{"formula": "amorphous 2:1:1 indium-gallium-zinc oxide", "case": "O atom (bonded to 2 In and 2 Zn; 3.83 Å from the defect) at interstitial H (charge +1; as a hydroxyl; nearest metals Zn at 2.5 Å, In at 2.5 Å, In at 2.6 Å, Ga at 2.7 Å and In at 3.1 Å)", "xc": "LAK on r²SCAN geometries", "remark": "such values missed their lab check; a learned potential made the glass", "nuclear quadrupole coupling constant C_Q of ¹⁷O [MHz]": 1.54}
{"formula": "low-density amorphous InGaZnO₄ (5.53 g/cm³)", "case": "O atom (bonded to 1 In, 1 Ga and 1 Zn; to 1 In, 1 Ga and 2 Zn without the defect; 2.74 Å from the defect) at an O vacancy holding one H (charge +1; as H on metal; the missing O was bonded to 3 In and 1 Zn; nearest metals In at 1.8 Å, In at 2.5 Å, In at 2.8 Å, In at 2.9 Å and Zn at 3.0 Å)", "xc": "LAK on r²SCAN geometries", "remark": "such values missed their lab check; a learned potential made the glass; the sign means little, as η is near 1", "nuclear quadrupole coupling constant C_Q of ¹⁷O [MHz]": 4.10}
{"formula": "amorphous In-Ga-Zn oxide (In:Ga:Zn = 1:1:2)", "case": "O atom (bonded to 1 Ga and 3 Zn; 3.49 Å from the defect) at interstitial H (charge -1; as a hydroxyl; nearest metals Zn at 2.5 Å, In at 2.6 Å, Zn at 2.6 Å, Zn at 2.9 Å and Zn at 3.0 Å)", "xc": "HSE06 on r²SCAN geometries", "remark": "such values missed their lab check; a learned potential made the glass; it may ionize in a larger cell; metals trap two of the electrons, and in HSE06 such forms are almost never as stable as charge +1; includes a lasting rearrangement of the glass", "nuclear quadrupole coupling constant C_Q of ¹⁷O [MHz]": 2.70}
{"formula": "amorphous 1:3:2 indium-gallium-zinc oxide", "case": "O atom (bonded to 3 Ga and 1 Zn; to 3 Ga without the defect; 2.60 Å from the defect) at an O vacancy holding two H (charge 0; as two H on metals; the missing O was bonded to 1 Ga and 3 Zn; nearest metals Ga at 1.8 Å, Zn at 2.0 Å, Zn at 2.2 Å, Zn at 2.2 Å and Ga at 3.0 Å)", "xc": "LAK on r²SCAN geometries", "remark": "such values missed their lab check; a learned potential made the glass; the sign means little, as η is near 1", "nuclear quadrupole coupling constant C_Q of ¹⁷O [MHz]": -2.69}
{"formula": "amorphous indium gallium oxide with an atomic In:Ga ratio of 1:5", "case": "O atom (bonded to 4 Ga; 3.05 Å from the defect) at an O vacancy holding two H (charge +2; as one H on metal and a hydroxyl; the missing O was bonded to 3 Ga; nearest metals Ga at 2.0 Å, Ga at 2.2 Å, Ga at 2.6 Å, Ga at 3.2 Å and Ga at 3.4 Å)", "xc": "LAK on r²SCAN geometries", "remark": "such values missed their lab check; a learned potential made the glass", "nuclear quadrupole coupling constant C_Q of ¹⁷O [MHz]": -1.79}
{"formula": "amorphous Ga-Zn oxide (Ga:Zn = 1:5)", "case": "O atom (bonded to 1 Ga and 3 Zn; 3.21 Å from the defect) at interstitial H (charge -1; as a hydroxyl; nearest metals Zn at 2.3 Å, Zn at 2.4 Å, Ga at 2.5 Å, Zn at 2.5 Å and Zn at 2.6 Å)", "xc": "DFT-r2SCAN", "remark": "such values missed their lab check; a learned potential made the glass; it may ionize in a larger cell; metals trap two of the electrons, and in HSE06 such forms are almost never as stable as charge +1; includes a lasting rearrangement of the glass", "nuclear quadrupole coupling constant C_Q of ¹⁷O [MHz]": 1.42, "η (EFG)": 0.50}
{"formula": "amorphous In-Ga-Zn oxide (In:Ga:Zn = 3:1:1)", "case": "O atom (bonded to 3 In at 2.03 to 2.15 Å), defect-free, quenched sample 4", "xc": "r²SCAN with semicore states", "remark": "such values missed their lab check; a learned potential made the glass", "nuclear quadrupole coupling constant C_Q of ¹⁷O [MHz]": 5.37}
{"formula": "amorphous In-Ga-Zn oxide (In:Ga:Zn = 2:3:1)", "case": "O atom (bonded to 1 In, 2 Ga and 1 Zn at 1.85 to 2.30 Å), defect-free, quenched sample 2", "xc": "DFT-r2SCAN", "remark": "such values missed their lab check; a learned potential made the glass", "nuclear quadrupole coupling constant C_Q of ¹⁷O [MHz]": -2.45, "η (EFG)": 0.74}
{"formula": "amorphous In-Zn oxide (In:Zn = 1:3)", "case": "O atom (bonded to 1 In and 3 Zn; 3.78 Å from the defect) at an O vacancy holding one H (charge +1; as H on metal; the missing O was bonded to 3 In and 1 Zn; nearest metals Zn at 2.0 Å, In at 2.1 Å, In at 2.2 Å, In at 2.7 Å and Zn at 2.8 Å)", "xc": "DFT-r2SCAN", "remark": "such values missed their lab check; a learned potential made the glass", "nuclear quadrupole coupling constant C_Q of ¹⁷O [MHz]": 2.25, "η (EFG)": 0.39}
{"formula": "amorphous 2:2:1 indium-gallium-zinc oxide", "case": "O atom (of a hydroxyl; neighbours Ga at 2.01 Å (which has 5 O), In at 2.21 Å (7 O), In at 2.46 Å (6 O); H at 0.971 Å; 0.97 Å from the defect) at interstitial H (charge -1; as a hydroxyl; nearest metals Ga at 2.7 Å, Zn at 2.7 Å, In at 2.9 Å, In at 2.9 Å and In at 3.1 Å)", "xc": "DFT-r2SCAN", "remark": "such values missed their lab check; a learned potential made the glass; metals trap two of the electrons, and in HSE06 such forms are almost never as stable as charge +1", "nuclear quadrupole coupling constant C_Q of ¹⁷O [MHz]": -6.84, "η (EFG)": 0.54}
{"formula": "amorphous gallium zinc oxide with an atomic Ga:Zn ratio of 2:1", "case": "O atom (bonded to 2 Ga and 1 Zn; 3.21 Å from the defect) at an O vacancy (charge 0; the missing O was bonded to 3 Ga; nearest metals Ga at 1.4 Å, Ga at 1.6 Å, Ga at 2.3 Å, Ga at 3.4 Å and Zn at 3.4 Å)", "xc": "DFT-r2SCAN", "remark": "such values missed their lab check; a learned potential made the glass", "nuclear quadrupole coupling constant C_Q of ¹⁷O [MHz]": 5.72, "η (EFG)": 0.67}
{"formula": "amorphous 5:1:6 indium-gallium-zinc oxide", "case": "O atom (bonded to 2 In and 2 Zn; 2.75 Å from the defect) at interstitial H (charge -1; as a hydroxyl; nearest metals In at 2.6 Å, In at 2.7 Å, In at 2.7 Å, Zn at 2.8 Å and Ga at 2.9 Å)", "xc": "HSE06 on r²SCAN geometries", "remark": "such values missed their lab check; a learned potential made the glass; metals trap two of the electrons, and in HSE06 such forms are almost never as stable as charge +1; includes a lasting rearrangement of the glass", "nuclear quadrupole coupling constant C_Q of ¹⁷O [MHz]": 2.00}
{"formula": "amorphous indium gallium oxide with an atomic In:Ga ratio of 3:1", "case": "O atom (bonded to 2 In and 1 Ga; 2.90 Å from the defect) at interstitial H (charge +1; as a hydroxyl; nearest metals Ga at 2.3 Å, In at 2.6 Å, In at 2.8 Å, In at 3.0 Å and In at 3.0 Å)", "xc": "HSE06 on r²SCAN geometries", "remark": "such values missed their lab check; a learned potential made the glass", "nuclear quadrupole coupling constant C_Q of ¹⁷O [MHz]": 5.24}
{"formula": "amorphous In-Ga-Zn oxide (In:Ga:Zn = 10:1:1)", "case": "O atom (bonded to 3 In; 3.94 Å from the defect) at interstitial H (charge +1; as a hydroxyl; nearest metals Zn at 2.2 Å, In at 2.5 Å, In at 2.6 Å, In at 2.7 Å and In at 2.9 Å)", "xc": "LAK on r²SCAN geometries", "remark": "such values missed their lab check; a learned potential made the glass", "nuclear quadrupole coupling constant C_Q of ¹⁷O [MHz]": -2.82}
{"formula": "In₂O₃ in the amorphous phase", "case": "O atom (bonded to 4 In; 2.96 Å from the defect) at an O vacancy (charge 0; the missing O was bonded to 3 In; nearest metals In at 1.7 Å, In at 2.1 Å, In at 2.3 Å, In at 3.3 Å and In at 4.0 Å)", "xc": "LAK on r²SCAN geometries", "remark": "such values missed their lab check; a learned potential made the glass; the structure isn't a minimum in HSE06; it may ionize in a larger cell", "nuclear quadrupole coupling constant C_Q of ¹⁷O [MHz]": 0.87}
{"formula": "amorphous In-Ga-Zn oxide (In:Ga:Zn = 4:1:1)", "case": "O atom (bonded to 3 In and 1 Ga; 3.94 Å from the defect) at interstitial H (charge +1; as a hydroxyl; nearest metals In at 2.7 Å, In at 2.8 Å, In at 2.9 Å, In at 3.0 Å and In at 3.1 Å)", "xc": "HSE06 on r²SCAN geometries", "remark": "such values missed their lab check; a learned potential made the glass; includes a lasting rearrangement of the glass", "nuclear quadrupole coupling constant C_Q of ¹⁷O [MHz]": 3.71}